amorphous WO3 with 4.1 OH per nm² (a model of tungsten's native oxide), carrying the product of O-H* + RuCpEt(CO)2 → O-Ru(C5H5)(CO)2* + C2H6, reaction Ru(C5H5)(CO)2* + H2 → RuH(C5H5)(CO)2* + H* (with that H on an atom that held the fragment, and then RuC7H6O2 leaves to the gas), 1.46 nm² surface unit cell, gas-phase pressure of 10 Pa | transition-state theory on r2SCAN+rVV10 (remark: not checked against measurements; one patch of a glass that a learned potential made; the precursor's own reaction is doubtful) | log10 k in s⁻¹ for the product desorption step at 250 °C: 10.6 | log10 of the fraction of impinging molecules that react at 250 °C: -12.3
a-SiO2 with a surface OH coverage of 4.1 per nm², reaction [C6H6O3P]* + Ru(tmm)(CO)3 → [C6H6O3P]Ru(tmm)(CO)2* + CO (Ru(tmm)(CO)3 = tricarbonyl(trimethylenemethane)ruthenium) at a full inhibitor layer of phenylphosphonic acid (bound by PhPO3H2 + OH* → PC6H6O3* + H2O; 3.4 per nm²), less one molecule per cell,, 1.45 nm² surface unit cell, gas-phase pressure of 10 Pa | transition-state theory on ωB97M-V//r2SCAN+rVV10 (remark: not checked against measurements; one patch of a glass that a learned potential made; the slab has a lower form; with estimated vibrations) | log10 k in s⁻¹ for the product desorption step at 250 °C: 13.0
a-HfO2 with a surface OH coverage of 6.7 per nm², reaction O-H* + InMe3 → O-InMe2* + CH4 (InMe3 = trimethylindium) at a full inhibitor layer of butanethiol (bound by BuSH + OH* → C4H9S* + H2O; 3.3 per nm²), less one molecule per cell,, 1.19 nm² surface unit cell, gas-phase pressure of 10 Pa | transition-state theory on r2SCAN+rVV10 (remark: not checked against measurements; one patch of a glass that a learned potential made; with estimated vibrations) | log10 k in s⁻¹ for the product desorption step at 250 °C: 12.2 | log10 of the fraction of impinging molecules that react at 250 °C: -2.7
pristine Ru(0001), reaction C8H17S* → C8H16 + SH* at a full inhibitor layer of 1-octanethiol (bound by OctSH → C8H17S* + ½ H2; 5.7 per nm²), surface cell area 1.57 nm² | transition-state theory on r2SCAN+rVV10 (remark: this method missed its lab check on layers' densities and losses; with estimated vibrations) | log10 k in s⁻¹ for the product desorption step at 250 °C: 7.0
clean TiN(100), reaction C6H9* + H2 → BuCCH + H* at a full inhibitor layer of 1-hexyne (bound by BuCCH → C6H9* + ½ H2; 5.6 per nm²), 1.78 nm² surface unit cell, gas-phase pressure of 10 Pa | transition-state theory on r2SCAN+rVV10 (remark: this method missed its lab check on layers' densities and losses; may be too slow, as its settled product isn't used) | log10 k in s⁻¹ for the product desorption step at 250 °C: 5.5 | log10 of the fraction of impinging molecules that react at 250 °C: -12.1
amorphous Ta2O5 with 4.7 OH per nm², reaction O-H* + Ru(EtCp)(dmpd) → O-Ru(EtCp)* + Hdmpd (Ru(EtCp)(dmpd) = (2,4-dimethylpentadienyl)(ethylcyclopentadienyl)ruthenium), 1.27 nm² cell, gas at 10 Pa | transition-state theory on optB88-vdW//r2SCAN+rVV10 (remark: not checked against measurements; one patch of a glass that a learned potential made; the slab has a lower form) | log10 k in s⁻¹ for the product desorption step at 250 °C: 2.2
amorphous Al2O3 with 7.2 OH per nm², reaction C11H19O2* + H2 → Hthd + H* at a full inhibitor layer of 2,2,6,6-tetramethyl-3,5-heptanedione (enol) (bound by Hthd + OH* → C11H19O2* + H2O; 1.8 per nm²), 1.11 nm² cell, gas at 10 Pa | transition-state theory on optB88-vdW//r2SCAN+rVV10 (remark: r2SCAN+rVV10 missed its lab check on layers' densities and losses; one patch of a glass that a learned potential made; the slab has a lower form) | log10 k in s⁻¹ for the product desorption step at 250 °C: 10.4
hydroxylated monoclinic ZrO2(-111), with 4.5 bridging OH per nm², carrying the product of Ru(dmbd)(CO)3 → Ru(dmbd)(CO)2* + CO, reaction Ru(dmbd)(CO)2* + H2 → Ru(dmbd)(CO)2(H2) (which leaves the surface), 1.33 nm² cell, gas at 10 Pa | transition-state theory on r2SCAN+rVV10 (remark: not checked against measurements) | log10 k in s⁻¹ for the product desorption step at 250 °C: 12.2 | log10 of the fraction of impinging molecules that react at 250 °C: -6.9
amorphous Si3N4 with 4.3 NH2 and 4.3 NH per nm², reaction N-H* + HfCl4 → N-HfCl3* + HCl at a full inhibitor layer of pinacolborane (bound by HBpin + H* → BC6H12O2* + H2; 1.7 per nm²), less one molecule per cell,, 1.16 nm² cell, gas at 10 Pa | transition-state theory on r2SCAN+rVV10 (remark: not checked against measurements; its edge-sharing tetrahedra may be unusually reactive; one patch of a glass that a learned potential made; the slab has a lower form; with estimated vibrations) | log10 k in s⁻¹ for the product desorption step at 250 °C: 10.8 | log10 of the fraction of impinging molecules that react at 250 °C: 0.0